Simulation summary

According to PET-MAD-S 1.6 (machine-learned potential), Ta3TiW4 (Cmmm, orthorhombic) has a lowest optical phonon at the zone centre (negative if imaginary) of 110.1 cm⁻¹.